{"compound": "6-atom titanium cluster on the (110) surface of molybdenum", "system": "lowest flat-lying form", "method": "r2SCAN+rVV10", "shortest Ti-Ti distance within the cluster [Å]": 2.76, "shortest distance to a surface Mo atom [Å]": 2.54, "net Bader charge on the cluster [e]": 3.67, "net Hirshfeld spin moment on the cluster [μB]": 0.9, "adhesion energy against the free cluster frozen in this shape (positive if bound) [eV]": 21.57}
{"compound": "5-atom titanium cluster on the (110) surface of tungsten", "system": "lowest flat-lying form", "method": "r2SCAN+rVV10", "shortest Ti-Ti distance within the cluster [Å]": 2.78, "shortest distance to a surface W atom [Å]": 2.58, "net Bader charge on the cluster [e]": 3.35, "net Hirshfeld spin moment on the cluster [μB]": 1.1, "adhesion energy against the free cluster frozen in this shape (positive if bound) [eV]": 19.44}
{"compound": "Ti_5/W2N(001), tetragonal β-Mo2N prototype, unterminated", "system": "lowest flat-lying form", "method": "PBEsol", "remark": "the surface is metastable, as it has a lower form", "shortest Ti-Ti distance within the cluster [Å]": 2.68, "shortest distance to a surface N atom [Å]": 1.92, "net Bader charge on the cluster [e]": 3.56, "net Hirshfeld spin moment on the cluster [μB]": 0.0, "adhesion energy against the free cluster frozen in this shape (positive if bound) [eV]": 20.17}
{"compound": "Ti_4 cluster on the clean Ta-terminated θ-TaN(0001) surface", "system": "lowest flat-lying form", "method": "PBEsol", "shortest Ti-Ti distance within the cluster [Å]": 2.59, "shortest distance to a surface Ta atom [Å]": 2.63, "net Bader charge on the cluster [e]": 1.40, "net Hirshfeld spin moment on the cluster [μB]": 0.4, "adhesion energy against the free cluster frozen in this shape (positive if bound) [eV]": 14.71}
{"compound": "a 4-atom Ti cluster on Si(111), with one CH3 on each top Si atom", "system": "lowest heaped or upright form", "method": "r2SCAN+rVV10", "shortest Ti-Ti distance within the cluster [Å]": 2.46, "shortest distance to a surface H atom [Å]": 2.15, "net Hirshfeld spin moment on the cluster [μB]": 5.4, "adhesion energy against the free cluster frozen in this shape (positive if bound) [eV]": 1.09}
{"compound": "α-Al2O3(0001)-supported Ti_6 cluster (bare support)", "system": "lowest flat-lying form", "method": "r2SCAN+rVV10", "remark": "the flat form isn't level", "shortest Ti-Ti distance within the cluster [Å]": 2.52, "shortest distance to a surface O atom [Å]": 2.08, "net Bader charge on the cluster [e]": 4.71, "net Hirshfeld spin moment on the cluster [μB]": 2.1, "adhesion energy against the free cluster frozen in this shape (positive if bound) [eV]": 15.62}
{"compound": "5-atom titanium cluster on the (110) surface of tantalum", "system": "lowest flat-lying form", "method": "r2SCAN+rVV10", "shortest Ti-Ti distance within the cluster [Å]": 2.80, "shortest distance to a surface Ta atom [Å]": 2.59, "net Bader charge on the cluster [e]": 2.26, "net Hirshfeld spin moment on the cluster [μB]": 3.6, "adhesion energy against the free cluster frozen in this shape (positive if bound) [eV]": 17.94}
{"compound": "monolayer MoS2 with an adsorbed Ti_3 cluster", "system": "lowest flat-lying form", "method": "r2SCAN+rVV10", "shortest Ti-Ti distance within the cluster [Å]": 2.67, "shortest distance to a surface S atom [Å]": 2.26, "net Bader charge on the cluster [e]": 2.85, "net Hirshfeld spin moment on the cluster [μB]": 0.0, "adhesion energy against the free cluster frozen in this shape (positive if bound) [eV]": 7.30}